According to PBEsol on HSE06 geometries, a nearest-neighbor As_N–Va_N pair in wurtzite gallium(III) nitride (charge 0, spin 1/2, about Cs symmetry, nucleus: Ga with 2 N at 1.96 to 1.97 Å, 1 As at 2.31 Å and 1 Ga at 2.61 Å, 3.15 Å from the atom with the most spin) (remark: the isotropic part lacks core polarization) has a gallium-69 contact hyperfine constant of 1012 MHz and an anisotropic part (A∥ − a_iso)/2 of the ⁶⁹Ga hyperfine interaction of 29.2 MHz.